Relaxed structures from a DFT study of Ga on Hf's site near the interface of amorphous HfO2 on amorphous InGa3Zn2O8

They can include metastable forms and reference structures, such as a clean host or a free molecule. Learned potentials proposed many of the starting structures, and made any amorphous part.

A periodic cell (Ga31Hf39In10O160Zn20, charge -1), relaxed in r2SCAN:
260
Lattice="11 0 0 0 11 0 0 0 25.96" pbc="T T T"
Ga 0.88 4.768 0.142
O 6.173 8.463 0.058
O 4.16 0.004 0.525
O 0.69 1.396 0.501
Ga 1.736 9.456 0.459
O 4.478 5.76 0.732
Zn 4.723 1.864 0.911
O 10.245 5.811 0.93
O 0.435 8.128 0.854
O 3.336 8.478 0.864
In 9.807 2.457 1.14
O 7.727 9.978 1.285
O 1.806 5.496 1.625
Zn 7.299 0.869 1.65
O 7.153 5.847 1.695
Zn 7.042 7.975 1.774
In 9.802 9.793 1.809
Zn 5.669 4.564 2.018
Ga 4.447 9.785 1.967
O 1.05 10.37 1.967
O 6.175 2.61 2.12
Ga 1.442 1.294 2.208
O 3.185 2.037 2.212
Ga 0.5 6.765 2.223
O 8.971 7.768 2.333
In 3.448 6.765 2.412
O 9.358 0.85 2.476
O 0.614 3.059 2.454
Ga 8.88 5.621 2.506
O 8.895 3.733 2.564
Zn 2.61 3.851 2.708
O 5.186 8.079 2.821
O 5.762 0.042 2.904
O 1.708 7.809 3.159
O 4.224 4.906 3.368
O 3.355 10.165 3.428
O 10.583 5.827 3.549
Zn 7.503 2.892 3.57
Zn 4.096 1.003 3.689
Ga 1.531 9.622 3.704
Ga 0.154 4.109 3.923
O 10.296 9.617 3.989
O 1.175 0.75 4.096
O 8.175 6.027 4.29
Ga 6.728 10.629 4.401
In 10.078 0.786 4.492
In 9.041 7.937 4.477
O 1.891 4.299 4.604
Ga 5.407 7.86 4.676
O 7.066 8.864 4.658
O 8.011 0.931 4.923
O 3.481 6.908 4.881
O 10.236 2.969 5.044
O 6.608 3.533 5.103
Ga 3.478 5.059 5.158
O 3.694 1.948 5.265
Ga 7.207 5.174 5.543
O 1.625 9.312 5.58
O 5.889 6.426 5.702
O 5.852 0.211 5.93
In 1.908 1.244 6.019
Ga 2.752 8.017 6.132
Zn 5.061 2.891 6.164
O 4.565 8.679 6.349
O 9.719 7.894 6.454
O 10.806 0.321 6.558
Zn -0.001 9.319 6.647
Ga 7.428 1.067 6.732
Ga 10.442 3.388 6.81
O 4.086 4.521 6.841
Ga 4.735 10.371 7.093
O 1.058 2.647 7.322
O 10.53 5.138 7.298
O 7.928 5.178 7.272
O 3.029 0.01 7.398
Zn 5.649 7.225 7.397
O 6.308 2.288 7.564
O 9.09 2.307 7.577
Ga 9.116 6.601 7.614
O 2.034 7.415 7.715
O 8.302 10.742 7.776
Ga 9.912 0.625 8.201
O 7.393 7.632 8.234
Zn 0.928 5.868 8.279
O 5.772 10.394 8.598
In 7.686 3.582 8.665
O 0.394 9.799 8.652
Ga 4.211 4.651 8.772
O 4.547 6.644 8.881
Ga 7.439 9.409 8.851
Ga 2.192 10.324 8.896
Zn 1.769 2.648 9.027
Zn 5.462 1.508 9.172
O 3.77 2.855 9.151
O 10.199 6.89 9.21
Ga 2.851 7.376 9.451
O 6.013 4.606 9.582
O 2.368 5.453 9.603
O 3.457 9.165 9.581
O 1.945 0.763 9.973
O 9.907 0.989 10.038
Ga 10.718 8.679 10.008
O 7.171 2.03 10.085
O 8.943 9.319 10.126
In 6.329 6.632 10.177
O 8.864 4.147 10.44
O 6.424 8.829 10.484
O 1.336 7.825 10.604
Ga 9.557 5.857 10.677
Ga 4.859 9.874 10.681
O 4.834 0.696 10.782
O 1.14 3.134 10.77
Ga 8.306 0.918 11.015
Zn 0.486 0.437 11.145
In 3.31 1.992 11.211
O 8.149 6.848 11.183
Ga 1.848 4.801 11.423
Zn 7.216 3.462 11.542
O 3.548 4.021 11.696
O 10.974 5.313 11.695
Ga 7.955 8.794 11.689
O 5.088 6.68 11.862
O 0.085 9.597 11.861
In 10.269 3.138 12.032
O 7.695 10.668 12.217
O 4.517 9.362 12.398
O 8.348 2.095 12.5
Ga 4.741 5.062 12.534
Ga 1.138 8.034 12.499
O 10.979 1.283 12.822
O 2.111 6.317 12.824
O 2.811 0.933 12.931
O 6.244 4.121 12.976
Zn 5.696 8.049 13.197
O 1.287 3.713 13.341
O 10.59 7.401 13.413
O 7.601 8.23 13.384
Zn 10.381 10.402 13.476
Zn 3.464 10.218 13.647
O 9.711 4.188 13.826
Hf 0.25 5.514 13.884
Hf 7.415 0.797 14.096
Hf 1.561 1.93 14.114
O 2.11 8.615 14.064
O 4.308 5.245 14.38
Zn 8.923 7.442 14.55
O 5.729 2.022 14.714
Hf 3.181 6.926 14.724
O 8.931 10.67 14.737
O 4.924 7.94 14.973
Hf 5.75 4.016 15.056
O 0.551 10.808 15.056
O 8.463 2.127 15.342
O 6.131 10.608 15.268
O 1.663 5.671 15.374
O 3.026 2.429 15.506
O 3.309 10.571 15.538
O 7.345 5.051 15.596
O 10.076 5.944 15.626
O 0.385 2.213 15.759
Hf 9.148 4.071 15.835
Hf 9.946 0.848 16.114
Hf 4.611 0.984 16.13
O 7.952 7.865 16.171
Hf 1.573 9.463 16.172
Hf 6.167 8.857 16.438
O 2.708 7.678 16.615
O 10.997 8.111 16.706
O 5.407 3.95 17.034
O 10.967 4.124 17.078
Hf 0.689 6.209 17.097
Hf 1.834 2.995 17.163
O 10.135 10.384 17.503
O 5.967 1.217 17.609
O 5.478 7.193 17.566
O 8.445 4.282 17.741
Hf 6.853 5.635 17.818
Hf 9.14 8.491 17.755
O 9.53 1.844 17.879
O 3.511 1.88 17.897
O 4.942 9.727 17.913
O 7.502 9.701 17.89
O 2.17 10.09 17.906
O 2.193 4.837 18.014
Hf 3.68 8.097 18.468
O 1.064 1.774 18.558
O 8.231 6.854 18.707
Hf 5.287 2.843 18.818
Hf 10.065 3.659 18.93
O 10.745 5.78 18.914
O 1.657 7.532 19.007
Hf 6.416 10.936 19.22
Hf 10.08 0.43 19.259
Hf 2.701 0.496 19.334
O 6.091 4.77 19.43
O 10.131 8.432 19.548
O 3.841 6.453 19.68
O 6.934 2.107 19.805
Hf 1.783 5.633 19.929
O 4.654 0.931 19.984
O 3.272 9.446 20.122
O 8.368 10.812 20.116
O 0.786 10.801 20.18
O 0.749 3.901 20.306
O 8.882 4.543 20.32
O 9.888 2.091 20.445
O 4.221 3.434 20.463
Hf 9.457 6.515 20.484
Hf 0.945 8.79 20.555
O 6.139 9.716 20.878
O 2.407 1.574 21.159
Hf 4.727 5.327 21.206
Hf 7.592 3.275 21.298
O 0.402 6.774 21.275
O 8.049 7.681 21.355
Hf 0.599 2.266 21.531
O 2.656 5.582 21.748
Hf 8.092 9.636 21.801
Hf 4.371 9.087 21.925
O 10.281 9.45 21.908
O 6.632 4.935 21.994
Hf 4.242 1.991 22.06
O 5.234 7.193 22.07
O 2.277 8.43 22.159
O 6.254 2.186 22.537
O 9.141 5.752 22.587
O 4.41 10.993 22.554
O 8.745 2.765 22.89
O 4.227 3.961 22.935
Hf 7.207 6.699 22.998
O 0.61 3.442 23.113
Hf 1.608 6.749 23.078
O 0.34 0.959 23.183
O 7.021 8.765 23.425
O 8.639 10.722 23.482
Hf 9.775 4.27 23.791
Hf 10.675 10.128 23.767
O 0.29 8.148 23.944
O 3.289 1.578 24.114
O 4.165 9.064 24.098
Hf 7.151 2.27 24.436
O 3.07 6.356 24.409
O 0.3 5.756 24.518
O 5.761 6.013 24.483
Ga 4.288 10.942 24.512
Hf 1.377 1.941 24.696
O 6.173 0.366 24.774
Hf 4.128 4.496 24.816
O 8.326 6.905 24.822
O 8.059 4.069 24.924
O 1.458 10.42 24.914
Hf 7.502 9.881 25.118
Hf 4.555 7.535 25.316
O 5.47 3.066 25.421
Hf 10.167 7.334 25.395
O 10.685 3.434 25.491
O 2.347 3.733 25.461
O 9.589 9.424 25.49
Zn 7.218 5.551 25.785
O 8.271 1.44 25.922

A periodic cell (Ga31Hf39In10O160Zn20, charge +1), relaxed in r2SCAN:
260
Lattice="11 0 0 0 11 0 0 0 25.96" pbc="T T T"
Ga 0.991 4.713 0.102
O 6.177 8.418 0.062
Ga 1.604 9.512 0.392
O 4.145 0.025 0.474
O 4.475 5.798 0.756
O 10.415 5.788 0.806
O 3.248 8.527 0.817
Zn 4.791 1.839 0.887
In 9.572 2.584 1.095
O 0.14 8.324 1.06
O 7.719 9.898 1.331
O 1.835 5.465 1.628
Zn 7.302 0.803 1.691
O 7.146 5.8 1.721
Zn 6.99 7.925 1.809
Ga 4.347 9.8 1.929
In 9.747 9.789 1.857
O 1.013 10.579 1.89
Zn 5.667 4.55 2.042
O 6.22 2.585 2.107
O 3.198 2.05 2.194
Ga 0.469 6.743 2.211
O 0.526 2.865 2.291
In 3.432 6.775 2.43
O 9.312 0.89 2.462
Ga 1.521 1.287 2.455
O 8.881 7.664 2.455
Zn 2.693 3.876 2.635
O 8.877 3.764 2.653
Ga 8.78 5.656 2.701
O 5.122 8.108 2.829
O 5.717 0.027 2.89
O 1.677 7.84 3.088
O 4.248 4.91 3.376
O 3.257 10.236 3.367
O 10.582 5.733 3.479
Zn 7.483 2.829 3.639
Zn 4.131 1.008 3.73
Ga 1.462 9.624 3.708
Ga 0.126 3.998 3.803
O 10.29 9.634 3.959
O 1.145 0.725 4.199
Ga 6.672 10.625 4.406
In 10.03 0.782 4.52
O 1.873 4.205 4.456
O 8.222 6.012 4.473
In 8.988 7.986 4.562
Ga 5.355 7.86 4.684
O 7.017 8.866 4.668
O 7.954 0.944 4.905
O 3.39 6.865 4.859
O 10.242 2.932 5.015
O 6.551 3.533 5.118
Ga 3.418 5.013 5.137
O 3.648 1.964 5.263
Ga 7.137 5.157 5.623
O 1.575 9.271 5.56
O 5.823 6.422 5.701
O 5.79 0.225 5.913
In 1.885 1.268 6.095
Ga 2.699 7.982 6.128
Zn 5.008 2.89 6.202
O 4.508 8.674 6.31
O 9.695 7.939 6.498
O 10.78 0.331 6.574
Ga 7.379 1.071 6.739
Zn 0.017 9.324 6.723
Ga 10.398 3.415 6.783
O 4.006 4.513 6.828
Ga 4.693 10.357 7.087
O 10.489 5.17 7.249
O 1.017 2.699 7.331
O 7.874 5.184 7.332
Zn 5.609 7.237 7.399
O 2.991 10.993 7.405
O 6.272 2.291 7.574
O 9.052 2.329 7.555
Ga 9.079 6.61 7.625
O 1.981 7.426 7.715
O 8.274 10.76 7.765
Ga 9.875 0.655 8.206
O 7.358 7.647 8.216
Zn 0.872 5.874 8.284
O 5.754 10.393 8.563
In 7.651 3.579 8.701
O 0.379 9.813 8.673
Ga 4.164 4.655 8.777
Ga 7.412 9.418 8.843
O 4.505 6.647 8.869
Ga 2.173 10.334 8.932
Zn 1.717 2.673 9.046
O 3.728 2.853 9.13
Zn 5.442 1.492 9.172
O 10.168 6.887 9.213
Ga 2.814 7.382 9.443
O 5.962 4.611 9.58
O 2.328 5.455 9.585
O 3.441 9.164 9.576
O 1.917 0.784 9.986
O 9.89 1.013 10.043
Ga 10.687 8.691 10.017
O 7.14 2.031 10.106
O 8.912 9.336 10.116
In 6.304 6.635 10.16
O 8.835 4.148 10.462
O 6.397 8.838 10.474
O 1.31 7.838 10.596
Ga 9.527 5.86 10.689
Ga 4.829 9.862 10.697
O 4.801 0.679 10.764
O 1.118 3.149 10.794
Ga 8.287 0.916 11.014
Zn 0.465 0.462 11.172
In 3.307 2.012 11.193
O 8.121 6.861 11.176
Ga 1.832 4.833 11.41
Zn 7.223 3.462 11.584
O 3.527 4.045 11.666
O 10.957 5.326 11.692
Ga 7.926 8.802 11.682
O 0.058 9.614 11.846
O 5.083 6.687 11.854
In 10.277 3.127 12.043
O 7.676 10.675 12.221
O 4.485 9.35 12.406
O 8.365 2.086 12.507
Ga 4.732 5.066 12.51
Ga 1.128 8.061 12.49
O 2.091 6.342 12.801
O 2.867 0.99 12.948
O 0.025 1.298 12.883
O 6.199 4.09 12.994
Zn 5.683 8.044 13.192
O 1.29 3.745 13.375
O 10.578 7.432 13.406
O 7.582 8.247 13.384
Zn 10.35 10.393 13.472
Zn 3.455 10.243 13.643
O 9.697 4.205 13.803
Hf 0.235 5.54 13.861
Hf 7.431 0.812 14.093
Hf 1.641 1.987 14.133
O 2.106 8.634 14.056
O 4.267 5.266 14.345
Zn 8.924 7.494 14.536
O 5.769 2.02 14.743
Hf 3.172 6.95 14.701
O 8.898 10.658 14.758
O 4.923 7.948 14.977
Hf 5.646 4.004 15.065
O 0.459 10.684 15.066
O 8.537 2.135 15.332
O 1.655 5.706 15.342
O 6.112 10.609 15.259
O 3.144 2.544 15.513
O 3.247 10.643 15.522
O 7.266 5.049 15.579
O 10.056 5.961 15.606
Hf 9.07 4.117 15.776
O 0.578 2.037 15.867
Hf 9.97 0.823 16.113
Hf 4.634 0.965 16.135
O 7.957 7.846 16.182
Hf 1.572 9.457 16.167
Hf 6.182 8.863 16.406
O 2.715 7.688 16.614
O 10.99 8.105 16.731
O 10.966 4.091 17.002
Hf 0.661 6.192 17.043
O 5.394 3.986 17.063
Hf 1.887 2.987 17.198
O 10.11 10.387 17.541
O 6.013 1.236 17.607
O 5.483 7.232 17.576
O 8.439 4.3 17.713
Hf 6.847 5.668 17.798
Hf 9.148 8.486 17.761
O 3.529 1.837 17.9
O 9.571 1.842 17.885
O 7.502 9.696 17.882
O 4.931 9.78 17.86
O 2.148 10.108 17.915
O 2.184 4.856 18.003
Hf 3.698 8.133 18.444
O 1.101 1.867 18.721
O 8.241 6.863 18.72
Hf 5.333 2.858 18.804
Hf 10.061 3.677 18.861
O 10.754 5.804 18.873
O 1.68 7.58 19.034
Hf 6.435 10.934 19.183
Hf 10.065 0.439 19.279
Hf 2.733 0.476 19.34
O 6.088 4.817 19.422
O 10.136 8.443 19.584
O 3.866 6.496 19.688
O 6.974 2.137 19.803
Hf 1.816 5.68 19.894
O 4.707 0.924 19.987
O 3.305 9.473 20.115
O 8.36 10.81 20.131
O 0.768 10.807 20.218
O 0.726 3.998 20.31
O 8.883 4.558 20.268
O 4.238 3.424 20.425
O 9.856 2.133 20.455
Hf 9.489 6.499 20.46
Hf 0.959 8.788 20.548
O 6.152 9.639 20.827
O 2.48 1.536 21.17
Hf 4.793 5.306 21.153
Hf 7.709 3.238 21.299
O 0.432 6.79 21.295
Hf 0.679 2.306 21.36
O 8.084 7.622 21.388
O 2.703 5.543 21.721
Hf 8.03 9.59 21.78
Hf 4.404 9.036 21.905
Hf 4.345 1.941 21.986
O 6.683 4.881 21.992
O 10.192 9.43 21.996
O 5.291 7.144 22.107
O 2.349 8.398 22.124
O 6.346 2.131 22.529
O 4.508 10.941 22.529
O 9.167 5.617 22.603
O 4.302 3.892 22.89
O 0.364 0.981 22.996
O 8.794 2.761 22.965
Hf 7.248 6.626 23.012
Hf 1.756 6.712 23.046
O 0.686 3.396 23.075
O 8.508 10.872 23.428
O 7.1 8.71 23.465
Hf 10.456 10.367 23.712
Hf 9.877 4.234 23.827
O 0.352 8.339 23.822
O 3.342 1.528 24.029
O 4.195 9.038 24.1
O 3.257 6.224 24.304
Hf 7.254 2.154 24.405
O 0.372 5.731 24.431
Hf 1.451 1.932 24.485
O 5.879 5.937 24.548
Ga 4.374 10.909 24.47
O 6.197 0.345 24.793
Hf 4.253 4.429 24.751
O 8.464 6.771 24.83
O 1.42 8.127 24.834
O 8.347 3.876 25.208
Hf 7.484 9.829 25.157
O 1.053 10.96 25.206
Hf 4.552 7.48 25.339
O 9.52 9.367 25.349
O 5.607 3.021 25.388
O 2.453 3.668 25.435
Hf 10.256 7.332 25.391
O 10.945 3.118 25.551
Zn 7.349 5.434 25.814
O 8.329 1.247 25.912

A periodic cell (Ga31Hf39In10O160Zn20, charge +1), relaxed in HSE06:
260
Lattice="11 0 0 0 11 0 0 0 25.96" pbc="T T T"
Ga 0.899 4.798 0.112
O 6.183 8.459 0.062
O 4.226 0.01 0.513
O 4.483 5.821 0.739
Ga 1.713 9.353 0.719
Zn 4.766 1.863 0.901
O 10.31 5.816 0.861
O 3.333 8.49 0.865
O 0.29 8.194 0.961
In 9.669 2.515 1.122
O 7.72 9.951 1.3
O 1.814 5.472 1.623
Zn 7.304 0.84 1.663
O 7.167 5.831 1.706
Zn 7.021 7.955 1.793
In 9.742 9.771 1.853
Zn 5.689 4.562 2.033
Ga 4.46 9.818 1.979
O 0.989 10.464 2.026
O 6.218 2.598 2.119
O 3.178 2.027 2.19
Ga 0.493 6.727 2.233
O 0.547 2.84 2.293
Ga 1.508 1.235 2.4
In 3.47 6.755 2.436
O 8.94 7.726 2.406
O 9.357 0.86 2.47
O 8.924 3.758 2.615
Zn 2.666 3.857 2.626
Ga 8.847 5.656 2.598
O 5.152 8.109 2.848
O 5.749 0.039 2.922
O 1.72 7.86 3.05
O 4.231 4.899 3.35
O 3.283 10.235 3.357
O 10.604 5.732 3.497
Zn 7.519 2.86 3.616
Zn 4.125 1.018 3.73
Ga 0.118 3.982 3.802
Ga 1.498 9.618 3.772
O 10.275 9.619 3.978
O 1.171 0.727 4.206
O 1.869 4.189 4.449
O 8.216 6.033 4.37
Ga 6.714 10.631 4.419
In 10.056 0.757 4.533
In 9.006 7.971 4.544
Ga 5.401 7.87 4.695
O 7.052 8.871 4.653
O 7.987 0.934 4.925
O 3.395 6.842 4.864
O 10.254 2.918 5.019
O 6.584 3.561 5.091
Ga 3.406 4.998 5.125
O 3.679 1.968 5.276
Ga 7.188 5.181 5.579
O 1.586 9.224 5.585
O 5.864 6.43 5.693
O 5.813 0.207 5.918
In 1.915 1.284 6.088
Ga 2.73 7.951 6.145
Zn 5.052 2.917 6.185
O 4.528 8.662 6.302
O 9.704 7.913 6.48
O 10.789 0.316 6.585
Ga 7.383 1.053 6.744
Zn 0.015 9.31 6.736
Ga 10.422 3.407 6.785
O 4.017 4.518 6.814
Ga 4.709 10.344 7.085
O 1.033 2.677 7.33
O 7.913 5.179 7.291
O 10.518 5.154 7.261
Zn 5.636 7.209 7.405
O 3.004 10.978 7.387
O 6.298 2.292 7.563
O 9.073 2.339 7.564
Ga 9.103 6.601 7.627
O 2.015 7.399 7.727
O 8.279 10.756 7.77
Ga 9.866 0.668 8.193
O 7.376 7.637 8.217
Zn 0.889 5.871 8.303
O 5.768 10.384 8.556
In 7.665 3.588 8.685
O 0.416 9.777 8.679
Ga 4.178 4.657 8.769
Ga 7.424 9.403 8.842
O 4.519 6.644 8.876
Ga 2.193 10.328 8.922
Zn 1.746 2.664 9.047
O 3.748 2.862 9.141
Zn 5.456 1.506 9.173
O 10.18 6.874 9.219
O 5.985 4.627 9.541
Ga 2.828 7.373 9.457
O 2.35 5.444 9.604
O 3.448 9.158 9.585
O 1.936 0.777 9.976
O 9.883 0.985 10.026
Ga 10.708 8.678 10.023
O 7.15 2.049 10.098
O 8.928 9.311 10.113
In 6.303 6.628 10.179
O 8.841 4.151 10.45
O 6.402 8.83 10.466
O 1.324 7.813 10.61
Ga 9.532 5.855 10.692
Ga 4.839 9.858 10.697
O 4.804 0.675 10.754
O 1.104 3.143 10.783
Ga 8.29 0.934 11.01
Zn 0.463 0.452 11.137
In 3.314 1.989 11.201
O 8.122 6.853 11.161
Ga 1.832 4.801 11.421
Zn 7.243 3.474 11.581
O 3.525 4.01 11.692
O 10.956 5.317 11.703
Ga 7.93 8.807 11.666
O 0.081 9.597 11.843
O 5.083 6.658 11.863
In 10.282 3.137 12.057
O 7.674 10.686 12.201
O 4.503 9.35 12.404
O 8.375 2.094 12.499
Ga 4.719 5.046 12.529
Ga 1.132 8.034 12.497
O 0.019 1.292 12.842
O 2.098 6.319 12.822
O 2.853 0.968 12.942
O 6.208 4.096 12.991
Zn 5.69 8.036 13.19
O 1.284 3.729 13.358
O 10.588 7.411 13.413
O 7.591 8.246 13.357
Zn 10.393 10.408 13.466
Zn 3.45 10.224 13.642
O 9.709 4.195 13.825
Hf 0.246 5.526 13.875
Hf 7.425 0.801 14.089
Hf 1.607 1.959 14.117
O 2.105 8.615 14.063
O 4.288 5.248 14.37
Zn 8.917 7.48 14.52
O 5.753 2.022 14.739
Hf 3.177 6.932 14.715
O 8.925 10.675 14.724
O 4.926 7.932 14.975
Hf 5.705 4.01 15.062
O 0.517 10.75 15.063
O 8.505 2.13 15.329
O 6.125 10.612 15.268
O 1.66 5.691 15.364
O 3.083 2.475 15.515
O 3.282 10.597 15.537
O 7.307 5.044 15.601
O 10.073 5.944 15.621
O 0.487 2.132 15.806
Hf 9.11 4.095 15.808
Hf 9.962 0.838 16.093
Hf 4.622 0.97 16.129
O 7.957 7.874 16.159
Hf 1.577 9.453 16.169
Hf 6.17 8.854 16.419
O 2.718 7.685 16.615
O 0 8.1 16.725
O 10.961 4.102 17.048
O 5.41 3.979 17.061
Hf 0.669 6.187 17.066
Hf 1.856 2.983 17.177
O 10.107 10.381 17.497
O 5.979 1.227 17.615
O 5.49 7.208 17.577
O 8.444 4.288 17.735
Hf 9.139 8.486 17.738
Hf 6.843 5.631 17.814
O 9.556 1.84 17.865
O 3.516 1.859 17.9
O 4.936 9.744 17.892
O 7.494 9.688 17.886
O 2.147 10.082 17.923
O 2.174 4.84 18.01
Hf 3.689 8.103 18.453
O 1.082 1.801 18.635
O 8.247 6.853 18.702
Hf 5.305 2.845 18.812
Hf 10.059 3.662 18.893
O 10.762 5.779 18.912
O 1.675 7.544 19.031
Hf 10.062 0.425 19.235
Hf 6.413 10.923 19.189
Hf 2.714 0.485 19.325
O 6.112 4.769 19.448
O 10.132 8.446 19.552
O 3.848 6.449 19.668
O 6.938 2.12 19.819
Hf 1.786 5.643 19.913
O 4.673 0.934 19.984
O 3.294 9.457 20.115
O 8.36 10.804 20.109
O 0.761 10.826 20.212
O 0.746 3.911 20.304
O 8.897 4.551 20.307
O 9.861 2.091 20.424
O 4.232 3.441 20.45
Hf 9.468 6.519 20.449
Hf 0.948 8.799 20.525
O 6.145 9.693 20.858
O 2.451 1.56 21.153
Hf 4.732 5.332 21.179
Hf 7.607 3.3 21.28
O 0.403 6.805 21.289
Hf 0.621 2.227 21.396
O 8.065 7.67 21.365
O 2.662 5.606 21.741
Hf 8.063 9.627 21.775
Hf 4.38 9.095 21.908
Hf 4.298 1.975 22.004
O 6.627 4.943 22.004
O 10.252 9.415 21.95
O 5.237 7.196 22.084
O 2.289 8.466 22.137
O 4.479 10.991 22.548
O 6.283 2.207 22.551
O 9.128 5.702 22.593
O 8.734 2.791 22.917
O 4.227 3.95 22.918
O 0.591 3.425 23.028
Hf 7.204 6.701 22.975
O 0.479 0.908 23.119
Hf 1.647 6.799 23.052
O 7.02 8.772 23.424
O 8.628 10.749 23.456
Hf 10.599 10.192 23.722
Hf 9.787 4.276 23.79
O 3.333 1.57 24.076
O 0.452 8.275 24.072
O 4.132 9.1 24.117
Hf 7.179 2.276 24.425
O 3.11 6.378 24.383
Hf 1.469 2.175 24.456
O 0.311 5.76 24.465
O 5.798 6.017 24.504
Ga 4.372 10.96 24.495
O 6.223 0.39 24.773
Hf 4.207 4.541 24.77
O 8.37 6.9 24.791
O 8.192 4.023 25.051
Hf 7.506 9.858 25.115
Hf 4.561 7.551 25.313
O 1.27 10.569 25.29
O 5.512 3.097 25.417
O 2.402 3.81 25.421
Hf 10.195 7.359 25.365
O 9.549 9.412 25.448
O 10.85 3.281 25.53
Zn 7.288 5.559 25.785
O 0.845 0.83 25.882
O 8.287 1.413 25.927
